First-principles data

compound; case; functional; remark; indium-115 quadrupolar coupling C_Q [MHz]; quadrupole asymmetry parameter η
non-crystalline InGaZnO4 formed by cooling at 270 kelvin per picosecond; "In atom (with a share of the trapped electrons; neighbours O at 2.10, 2.17, 2.20 and 2.34 Å; nearest metal In at 2.80 Å; 3.9 Å from the defect) at interstitial H (charge -1; as a hydroxyl; nearest metals Zn at 2.5 Å, In at 2.7 Å, Ga at 2.9 Å, In at 3.0 Å and In at 3.0 Å)"; LAK on r2SCAN geometries; "such values missed their lab check, which had only other elements; a learned potential made the glass; it may ionize in a larger cell; metals trap two of the electrons, and in HSE06 such forms are almost never as stable as charge +1"; 321; 0.84